Calculated properties

| Crystal | Space group | System | Functional | Remark | Result |
|---|---|---|---|---|---|
| Cd₆SSe₃Te₂ | #6 | point defect Sb_Te (site 1 of 2), substitution level 1/8 | MACE-MPA-0 (machine-learned potential) | - | substitution energy 1.3 eV |
| MoHf₃C₂Si₂ | #156 | point defect Mo_Hf× (site 3 of 3), 32-site supercell | SOGGA | - | density of states within about 0.4 eV of the Fermi energy 0.354 states/eV per atom |
| Cu₄NiCo₇ | #156 | point defect Pd_Co (site 4 of 7), 4.76% Pd-doped | DFT-r2SCAN | - | cell length a 2.495 Å; c-axis length 24.61 Å; mean dopant-site bond length (CN = 12) 2.527 Å; change in average atomic volume 1.435 % |
| CaTl3 | Pm-3m | neutral B interstitial, 32-atom cell | DFT (LDA) | - | density of states within about 0.4 eV of the Fermi energy 0.550 states/eV per atom |
| 1T-titanium disulfide | - | point defect I_S, substitution level 1/18 | rVV10 | - | substitution energy 0.3 eV |
| B2 RuV(110) | - | 10.5 Å thick | DFT-r2SCAN | - | mean NN distance 2.515 Å; z_max − z_min of the slab's atomic positions 8.608 Å; shortest interatomic contact 2.420 Å |
| ZrGa2 | Cmmm | (010) surface, 19.2 Å film | DFT-r2SCAN | - | calculated E_gap 0.0 eV |
| CuScO₂ | - | (11-20) thin film, thickness ≈ 10 Å, Al substituted for the outermost Sc | DFT-PBEsol | - | CBM depth below vacuum 3.1 eV |
| Sn₄Al(001) | #68 | 9.9 Å thick | DFT (LDA) | - | vacuum work function 4.4 eV |
| MoP (molybdenum phosphide) | #156 | point defect Hf_Mo, substitution level 1/18 | rev-vdW-DF2 | - | density of states within about 0.4 eV of the Fermi energy 0.428 states/eV per atom |
| ordered Na₀.₅Li₀.₅AlSe₂ | #82 | - | G0W0+BSE | - | refractive index at 589 nm including excitonic effects 2.287 |
| PdRh₃(100) | #139 | 5.7 Å thick | DFT-PBEsol | - | vacuum work function 5.1 eV |
| ordered Sc₂AsSe₀.₅S₀.₅ | #10 | point defect Br_S, substitution level 1/4 | r²SCAN+SOC | doubtful: it includes the strain energy of another functional's geometry | substitution energy 1.8 eV |
| ordered NiSe₀.₅S₁.₅ | #164 | two-dimensional structure, 1L nanosheet | DFT-r2SCAN | - | ionization potential 5.7 eV |
| Mg₅Si₃ | #140 | point defect Pb_Si (5-fold site), 4.17% Pb-doped | DFT-PBEsol | - | density of states within about 0.4 eV of the Fermi energy 0.363 states/eV per atom |
| MoW₈ | #139 | - | optB88-vdW | - | density of states within about 0.4 eV of the Fermi energy 0.542 states/eV per atom |
| ordered GeSe₀.₅Te₀.₅(010) | #8 | 6.1 Å thick | DFT-HSE06 | - | calculated direct band gap 1.279 eV |
| Mn₂CdBr₆ | - | point defect Se_Br in a sheet, substitution level 1/24 | GAM | doubtful: it includes the strain energy of another functional's geometry | substitution energy 2.1 eV |
| Pt₂YCa | - | (110) thin film, ~10 Å thick, indexed on the ordered crystal's axes, outermost Ca replaced by Ba | DFT-PBEsol | - | density of states within about 0.2 eV of the Fermi energy 0.482 states/eV per atom |
| In₈ZnAg₃(111) | #221 | 11.3 Å thick | DFT (LDA) | - | vacuum work function 4.3 eV |
| AuKSe | #63 | point defect Mg_Au, substitution level 1/8 | DFT-PBEsol | - | substitution energy -0.1 eV |
| L10 PtCo | - | - | PBEsol+DMFT | - | largest screened d-shell local moment in the paramagnetic phase 1.401 Bohr magnetons; maximum short-time (τ = 0) d-shell moment 1.847 Bohr magnetons |
| V₂S₃ (vanadium(III) sulfide) | #167 | - | DFT-HSE06 | doubtful: it includes the strain energy of another functional's geometry | heat of formation -1.0 eV per atom |
| InPbCsCl₆ | #149 | - | DFT-PBEsol | - | cell length a 7.124 Å; c-axis length 7.405 Å |